DFT results

W2CrAlN2 in P4mm (-1.5% biaxial strain in the (001) plane, other dimensions held) was studied in SevenNet-0 (machine-learned potential) (remark: doubtful: it relaxed to a cell whose proportions differ from the given one's by over 8%), where its energy relative to the unstrained structure equals 15.12 meV/atom and its average of the two in-plane principal stresses (tension taken as positive) equals -15.41 GPa.
Within PET-OMAD-S (machine-learned potential), CHfNTi in R3m, No. 160 (+2.25% shear strain between [1-100] and [0001]) is found to have an energy relative to the unstrained structure of 3.341 meV/atom and a shearing stress of 4.422 GPa.
Within CHGNet 0.3.0 (machine-learned potential), CoPW in Pnma, No. 62 (+1.5% biaxial strain in the (001) plane) (remark: doubtful: it relaxed to a cell whose proportions differ from the given one's by over 8%) is found to have an energy relative to the unstrained structure of 2.298 meV/atom and an average of the two in-plane principal stresses (tension taken as positive) of 1.915 GPa.
Within PBEsol, GaNbO7Sr3 in I4mm, No. 107 (-1% biaxial strain in the (001) plane) is found to have an energy relative to the unstrained structure of 2.281 meV/atom and an average of the two in-plane principal stresses (tension taken as positive) of -2.588 GPa.
Cu2InO4Sc in P-3m1, No. 164 (+1.5% biaxial strain in the (11-20) plane, other dimensions held) was studied in PBE, where its energy relative to the unstrained structure equals 6.122 meV/atom and its average of the two in-plane principal stresses (tension taken as positive) equals 4.883 GPa.
KMgAs in P4/nmm (+3% biaxial strain in the (100) plane) was studied in PW91, where its energy relative to the unstrained structure equals 9.067 meV/atom and its average of the two in-plane principal stresses (tension taken as positive) equals 1.587 GPa.
Within CHGNet 0.3.0 (machine-learned potential), GeNi2O4 in Fd-3m, No. 227 (-0.75% biaxial strain in the (001) plane) is found to have an energy relative to the unstrained structure of 0.569 meV/atom and an average of the two in-plane principal stresses (tension taken as positive) of -1.347 GPa.
Li2Si in R-3m, No. 166 (-2% uniaxial strain along [0001]) was studied in MACE-MPA-0 (machine-learned potential), where its energy relative to the unstrained structure equals 2.265 meV/atom and its uniaxial stress σ (positive in tension) equals -2.154 GPa.
Within PET-OMat-S (machine-learned potential), Fe5Ge2HfSn2 in Cm, No. 8 (+3% biaxial strain in the (100) plane) is found to have an energy relative to the unstrained structure of 17.67 meV/atom and an average of the two in-plane principal stresses (tension taken as positive) of 5.495 GPa.
CKO2 in Pbam, No. 55 (+3% shear strain between [010] and [001]) was studied in PET-OMat-S (machine-learned potential), where its energy relative to the unstrained structure equals 0.272 meV/atom and its shearing stress equals 0.198 GPa.
An isolated sheet of HfSeTe (+1.5% biaxial strain in its plane) was studied in r2SCAN, where its energy relative to the unstrained structure equals 4.694 meV/atom and its average in-plane stress (tensile positive) equals 1.135 N/m.
Within optB86b-vdW, a sheet of WTe2 (+0.5% biaxial strain in its plane) is found to have an energy relative to the unstrained structure of 0.569 meV/atom and an average in-plane stress (tensile positive) of 0.542 N/m.
Within PET-MAD-S 1.6 (machine-learned potential), Hg3Mg5 in P63/mcm, No. 193 (+3% shear strain between [1-100] and [11-20]) is found to have an energy relative to the unstrained structure of 1.637 meV/atom and a shearing stress of 0.789 GPa.
Within PBEsol, O2Ti in P3221, No. 154 (+1.6% uniaxial strain along [1-100]) is found to have an energy relative to the unstrained structure of 0.702 meV/atom and a uniaxial stress σ (positive in tension) of 0.801 GPa.
A sheet of W2S3Se (+1% biaxial strain in its plane) was studied in Stillinger-Weber (force field), where its energy relative to the unstrained structure equals 2.751 meV/atom and its average in-plane stress (tensile positive) equals 1.478 N/m.
tetragonal AgI in P4/nmm (-1.5% biaxial strain in the (001) plane) was studied in GFN1-xTB (tight binding) (remark: doubtful: it relaxed to a cell whose proportions differ from the given one's by over 8%), where its energy relative to the unstrained structure equals 0.757 meV/atom and its average of the two in-plane principal stresses (tension taken as positive) equals -0.247 GPa.